Simulation summary

When NTi (+1% uniaxial strain along [110], other dimensions held) is calculated with GFN1-xTB (tight binding), the lowest ω_opt(Γ) (< 0 if imaginary) is 275.7 cm-1.
We ran SevenNet-0 (machine-learned potential) on NiPt3Si4 in Pm, no. 6 and found that its lowest ω_opt(Γ) (< 0 if imaginary) is 35.29 cm-1.
When Ag4S3 in R-3m, no. 166 is calculated with PET-OMat-S (machine-learned potential), the lowest ω_opt(Γ) (< 0 if imaginary) is -92.11 cm-1.
We ran PBE+D3(BJ) on CaF2 in Fm-3m (+0.75% uniaxial strain along [110]) and found that its lowest ω_opt(Γ) (< 0 if imaginary) is 239.2 cm-1.